Computed values

When Ca₂BiTaO₆ in P2₁/m is calculated with r2SCAN meta-GGA, the energy separation between the two highest valence bands is 0.93 eV.